First-principles data

compound, symmetry, method, result
Co₃NiO₈Tl, "C2/m, monoclinic", r²SCAN+U shifted to the HSE06 gap, refractive index at long wavelengths 2.75; electronic permittivity 7.54; refractive index at 589 nm 3.17; birefringence at long wavelengths 0.406; birefringence at 589 nm 0.494; onset of direct absorption at 1 per μm 1.60 eV
Co₄Ge₆Mg, "I4̄2m, tetragonal", r2SCAN meta-GGA, volume 14.6 Å³ per atom
CoLaNiSi₂, "I4̄m2, tetragonal", r2SCAN meta-GGA, volume 16.3 Å³ per atom
Ag₈Au₃, "C2/m, monoclinic", r2SCAN meta-GGA, elastic constant (C11) 155 GPa; elastic constant (C12) 104 GPa; elastic constant (C13) 87.9 GPa; elastic constant (C22) 140 GPa; elastic constant (C23) 103 GPa; elastic constant (C33) 157 GPa
AuGa₅Sc₃, "P6̄2m, hexagonal", r2SCAN meta-GGA, states at Fermi level with spin-orbit coupling 0.33 per eV per atom
Cs2RuF6, I4/mmm, r2SCAN meta-GGA, calculated least direct gap 0.71 eV
La5Sn2NTe, P4/mmm, r²SCAN+rVV10, volume 31.3 Å³ per atom
Tb4HfAl15, R-3m, r2SCAN meta-GGA, "electrons per atom (filled shells, Tb 5d) 2.8; band centre from the Fermi level (filled shells, Tb 5d) -2.58 eV; electrons per atom (filled shells, Hf 5d) 3.3; band centre from the Fermi level (filled shells, Hf 5d) -2.53 eV; electrons per atom (filled shells, Al 3p) 2.0; band centre from the Fermi level (filled shells, Al 3p) -3.45 eV"
Ir₂La₈RhRu, "P2/m, monoclinic", r2SCAN meta-GGA, states at the Fermi level 0.76 per eV per atom
PdSe₆V₂, "C2/m, monoclinic", r²SCAN+rVV10, field gradient Vzz (V) 2.49 ×10²¹ V/m²; field gradient's asymmetry (V) 0.09; quadrupole coupling size (V) 3.13 MHz; highest NQR line (V) 0.669 MHz
Ge₂S₆Sn, "C2/c, monoclinic", r²SCAN+rVV10, elastic constant (C44) 18.6 GPa; elastic constant (C55) 18.9 GPa; elastic constant (C66) 32.5 GPa; elastic constant (C15) 10.9 GPa; elastic constant (C25) 2.9 GPa; elastic constant (C35) -3.4 GPa
LaPd₇, "Fm3̄m, cubic", r2SCAN meta-GGA, mean Bader basin volume (La) 16.8 Å³; mean Bader basin volume (Pd) 16.6 Å³